Simulation summary

At the r2SCAN level, Ti(Nb) in trigonal LiNbO3 (remark: this charge state isn't settled) shows a local moment on the Ti atom (charge +2, in its PAW sphere) of -0.02 μB. According to r2SCAN, Ti(i) in cubic Y2O3 [Ia-3] (remark: the spin is unsure; a lower state may be missing) has a local moment on the Ti atom (charge +1, in its PAW sphere) of 1.95 μB.